First-principles data

Ti₈GaC₄ (#12), point defect Ta_Ti (site 2 of 2), 1 in 16; r²SCAN; DOS within ~0.4 eV of E_F: 0.535 states/eV per atom
MgYAg₆ (#12), point defect Pb_Ag (next to 8 Ag, 3 Mg and 1 Y), 4.17% Pb; GGA-PBEsol; DOS within ~0.4 eV of E_F: 0.363 states/eV per atom
TiSnTe₄ (#36); rev-vdW-DF2; DOS within ~0.4 eV of E_F: 0.315 states/eV per atom
La₂PdNi₃Ga₄ (#115); r²SCAN; DOS within ~0.4 eV of E_F: 0.717 states/eV per atom
V₃Ru (#225), point defect Va_V× (next to 8 V), 32-atom cell; r2SCAN+SOC; DOS within ~0.4 eV of E_F: 0.730 states/eV per atom
MgPtPdGe (#216), point defect V_Ge×, 32-atom cell; r²SCAN; DOS within ~0.4 eV of E_F: 0.427 states/eV per atom
Rh₇Co (#225), point defect Ni_Co, 1 in 4; r²SCAN (remark: not the ground state); DOS within ~0.4 eV of E_F: 1.146 states/eV per atom; spin polarization near the Fermi level: -7.17 %; net spin magnetic moment per cell: 15.56 Bohr magnetons; maximum local spin moment: 2.349 Bohr magnetons
SrMgPdGe2 (I-4m2), Ag substituting for Pd, 1 in 5; WC; DOS within ~0.4 eV of E_F: 0.317 states/eV per atom
Mn₂FeSi (#139), point defect Bi_Si, 1 in 8; SOGGA (remark: doubtful); DOS within ~0.4 eV of E_F: 0.896 states/eV per atom; spin polarization near the Fermi level: 71.47 %; net spin magnetic moment per cell: 17.09 Bohr magnetons; maximum local spin moment: 2.731 Bohr magnetons
V₂Te₃ (#148); GGA-PBEsol (remark: not the ground state); DOS within ~0.4 eV of E_F: 0.958 states/eV per atom; spin polarization near the Fermi level: 60.00 %; largest normal-mode wavenumber at the simulation cell's Brillouin-zone center: 242.1 cm^-1; maximum local spin moment: 1.940 Bohr magnetons
LiUN₂ (#141); optB88-vdW; DOS within ~0.4 eV of E_F: 0.911 states/eV per atom; spin polarization near the Fermi level: 65.75 %; maximum local spin moment: 1.023 Bohr magnetons
MoSiC₂ (#160), point defect V_Si×, 28-atom cell; r²SCAN (remark: doubtful: the average over energy may be far from the value at the Fermi level itself, and can even change the other way); DOS within ~0.4 eV of E_F: 0.368 states/eV per atom
Zr₃N₂ (#12), point defect Hf_Zr (site 1 of 2), 1 in 21; r²SCAN; DOS within ~0.4 eV of E_F: 0.422 states/eV per atom
V₂NAs (#194); LDA (VWN); DOS within ~0.4 eV of E_F: 0.792 states/eV per atom
WRu₂Ga (#123), point defect Sn_Ga, 1 in 8; r²SCAN; DOS within ~0.4 eV of E_F: 0.601 states/eV per atom
MgMoPt₆ (#123), point defect Mo_Pt× (next to 4 Mg and 8 Pt), 32-atom cell; HSE12s; DOS within ~0.4 eV of E_F: 0.541 states/eV per atom
Ge₅Si₂C₉ (#1), point defect Sn_Ge (site 2 of 5), 1 in 15; GFN1-xTB (tight binding) (remark: doubtful: it relaxed to a cell whose proportions differ from the given one's by over 8%); DOS within ~0.4 eV of E_F: 0.191 states/eV per atom
Mo₇RuN₈ (#156), point defect C_N (site 4 of 4), 1 in 16; GGA-PBEsol; DOS within ~0.4 eV of E_F: 0.415 states/eV per atom
BaFeO₃ (#221), point defect Eu_Ba, 1 in 7; GGA-PBEsol; DOS within ~0.4 eV of E_F: 0.463 states/eV per atom; spin polarization near the Fermi level: 23.84 %; net spin magnetic moment per cell: 30.41 Bohr magnetons; maximum local spin moment: 6.333 Bohr magnetons
zirconium monosulfide (ZrS) (#129), point defect Mg_Zr, 5% Mg; r²SCAN; DOS within ~0.4 eV of E_F: 0.525 states/eV per atom
Y2Rh5P2 (P4/mmm); DFT-LDA; DOS within ~0.4 eV of E_F: 0.483 states/eV per atom
divanadium trioxide (V₂O₃) (#148), point defect Ti_V (site 2 of 3), 6.25% Ti; GGA-PBEsol (remark: doubtful: the cells may be in different spin or electronic states, so their differences needn't come from the stated change); DOS within ~0.4 eV of E_F: 0.657 states/eV per atom; spin polarization near the Fermi level: 32.72 %; net spin magnetic moment per cell: 9.187 Bohr magnetons
La₂Ir₂Ni (#12), point defect Pt_Ir, 1 in 12; HISS; DOS within ~0.4 eV of E_F: 0.401 states/eV per atom
AgPd₅Al₉ (#146); HSE; DOS within ~0.4 eV of E_F: 0.183 states/eV per atom; ΔE_mix vs. P3̄m1 Ag₂Al₃ and P3̄m1 Pd₂Al₃: -21.16 meV per atom
Pd₃Te₄ (#227), point defect S_Te, 12.5% S; HSE; DOS within ~0.4 eV of E_F: 0.421 states/eV per atom
Cu2Al3 (Fmmm); rev-vdW-DF2; DOS within ~0.4 eV of E_F: 0.339 states/eV per atom
GeSi11C2 (R3m), O substituting for C (site 1 of 2), 1 in 6; GGA-PBEsol; DOS within ~0.4 eV of E_F: 0.176 states/eV per atom
La₄Cu₂O (#139), point defect V_O×, 35-atom cell; HSE03; DOS within ~0.4 eV of E_F: 0.774 states/eV per atom
Cu3Sn (P63/mmc), Pt substituting for Sn, 1 in 6; r2SCAN+rVV10; DOS within ~0.4 eV of E_F: 0.293 states/eV per atom
Ta₃Ru₄Cu (#47), point defect V_Cu×, 32-atom cell; HSE; DOS within ~0.4 eV of E_F: 0.202 states/eV per atom
PdPtNi₆B₄ (#38); GGA-PBEsol; DOS within ~0.4 eV of E_F: 0.601 states/eV per atom; ΔE_mix vs. Fmm2 PdNi₃B₂ and Fmm2 PtNi₃B₂: -0.468 meV per atom
Sc₃CuZn₂CdSi₂ (#38); WC; DOS within ~0.4 eV of E_F: 0.350 states/eV per atom